DFT results

With r2SCAN, we obtain for rhombohedral BeThN₂ (R3̄m) a net moment of 0.0 μB/atom. With r²SCAN+rVV10, we obtain for trigonal Ba₃HgCd₅P₆ (P31m) a net moment of 0.0 μB/atom. With PBE, we obtain for MnSe (P-6m2) a net moment of 0.0 μB/atom. Calculations on tetragonal ZrIrTe (P4/nmm) with r²SCAN+rVV10 yield a net moment of 0.0 μB/atom. Calculations on monoclinic Sb₂SeS₂ (P2₁) with r2SCAN yield a net moment of 0.0 μB/atom. Calculations on tetragonal FrAgAt₂ (P4/nmm) with r2SCAN yield a net moment of 0.0 μB/atom. With r²SCAN+rVV10, we obtain for Cs3F (Pm-3m) a net moment of 0.0 μB/atom. Calculations on orthorhombic AlV₂O₅ (Fdd2) with r²SCAN+U yield a net moment of 0.0 μB/atom. Calculations on rhombohedral Mg₄Ti₄B₆O₅ (R3̄m) with PBE yield a net moment of 0.0 μB/atom. With LDA, we obtain for orthorhombic manganese diantimonide (Pnnm) a net moment of 0.3 μB/atom. Calculations on BiMnRuO6 (P42nm) with r2SCAN yield a net moment of 0.0 μB/atom. With r2SCAN, we obtain for triclinic zinc phosphorus trisulfide (P1̄) a net moment of 0.0 μB/atom. Calculations on triclinic chromium(II,III) oxide (P1̄) with HSE06 yield a net moment of 0.0 μB/atom. Calculations on β-LuAlB₄ with PBE yield a net moment of 0.0 μB/atom. With r²SCAN+rVV10, we obtain for monoclinic RbMn₂TaS₄ (Cm) a net moment of 0.0 μB/atom. Calculations on olivine-type Mn2SiS4 (Pnma) with r2SCAN yield a net moment of 0.0 μB/atom.